Simulation summary

Ba3ScMo2O9 (Cm) was studied in r2SCAN+U, where its shear modulus G equals 95.2 GPa, its tensile modulus equals 238 GPa, its lateral contraction ratio ν equals 0.25, its mass density equals 6.39 g cm⁻³, its modulus of hydrostatic compression equals 157 GPa and its universal elastic anisotropy index equals 0.02. CdS (R3m) was studied in r2SCAN+rVV10, where its shear modulus G equals 16.0 GPa, its tensile modulus equals 44.3 GPa, its lateral contraction ratio ν equals 0.38, its mass density equals 4.79 g cm⁻³, its modulus of hydrostatic compression equals 63.0 GPa and its universal elastic anisotropy index equals 0.33. In the lab, CdS (P63mc) shows a shear modulus of 15 GPa. In the lab, CdS (hexagonal, P63mc) shows a Young's modulus of 42 GPa (polycrystal, 293 K), a Poisson's ratio of 0.38 (293 K, polycrystal average from single-crystal data), a density of 4.8 g/cm³ and a bulk modulus of 59 GPa (polycrystal, 293 K). Within r2SCAN+rVV10, AuSnF6 (P-1) is found to have a shear modulus G of 11.9 GPa, a tensile modulus of 32.2 GPa, a lateral contraction ratio ν of 0.35, a mass density of 6.25 g cm⁻³, a modulus of hydrostatic compression of 34.0 GPa and a universal elastic anisotropy index of 5.8. Within r²SCAN, Sc2ZrAl (P4/mmm) is found to have a shear modulus G of 48.4 GPa, a tensile modulus of 120 GPa, a lateral contraction ratio ν of 0.24, a mass density of 3.98 g cm⁻³, a modulus of hydrostatic compression of 78.0 GPa and a universal elastic anisotropy index of 2.4.